Compound  Case  Functional  Remark  Minimum energy thermochemically required for the reaction at 0 K [eV]
gas-phase dissociative electron attachment e⁻ + tBuOH → OtBu + H⁻  parent molecule: tert-butanol  ωB97M-V//ωB97X-D3(BJ)  not checked against measurements  3.68
gas-phase dissociative ionization e⁻ + Fe(CO)4(SMe2) → Fe(CO)4⁺ + Me2S + 2 e⁻  -  ωB97M-V//ωB97X-D3(BJ)  not checked against measurements; far from the other functionals; the double hybrid and the other functionals disagree; a ground state's spin is unsure  8.01
gas-phase dissociative electron attachment e⁻ + SiMe(OSiH3) → SiMe⁻ + SiH3O  -  ωB97M-V//ωB97X-D3(BJ)  not checked against measurements  4.72
gas-phase dissociative ionization e⁻ + B(SiMe3)Cl2 → BCl2⁺ + SiMe3 + 2 e⁻  -  r2SCAN-D4//ωB97X-D3(BJ)  not checked against measurements  10.99
gas-phase dissociative ionization e⁻ + GaH3(NHMe2) → GaH2(NHMe2)⁺ + H + 2 e⁻  -  PBE0-D3(BJ)//ωB97X-D3(BJ)  not checked against measurements  8.81
gas-phase reaction e + C2H5F → C2H5 + F⁺ + 2e  parent molecule: fluoroethane  B2GP-PLYP-D3(BJ)//ωB97X-D3(BJ)  this method's mean absolute error is over its lab check's limit  22.10
gas-phase dissociative electron attachment e⁻ + Te(vinyl)2 → Te(vinyl) + C2H3⁻  -  B2GP-PLYP-D3(BJ)//ωB97X-D3(BJ)  not checked against measurements  2.02
Zn(NCO)⁻ + NCO channel of dissociative attachment to Zn(NCO)2 in the gas phase  -  r2SCAN-D4//ωB97X-D3(BJ)  not checked against measurements  2.11
reaction SbBr(g) + e⁻ → Sb⁺(g) + Br⁻(g) + e⁻  -  ωB97M-V//ωB97X-D3(BJ)  not checked against measurements; an atom's spin-orbit lowering may be too small  7.93
the gas-phase dissociative ionization e⁻ + AsH2(CF3) → AsH(CF3) + H⁺ + 2 e⁻  -  CCSD(T)//ωB97X-D3(BJ)  not checked against measurements  16.73
the gas-phase ion-pair formation e⁻ + ZrEtCl → ZrCl⁺ + C2H5⁻ + e⁻  -  CCSD(T)//ωB97X-D3(BJ)  not checked against measurements; a ground state's spin is unsure  9.78
the gas-phase dissociative electron attachment e⁻ + SbEtCl2 → SbEtCl⁻ + Cl  -  r2SCAN-D4//ωB97X-D3(BJ)  not checked against measurements  2.15